DFT results

ZrSSe (P2/m), sheet, 2 layers by rVV10 => electron effective mass 0.40 m0
CaAuIn (No. 62) by r2SCAN+D4 => theoretical E_gap 0.00 eV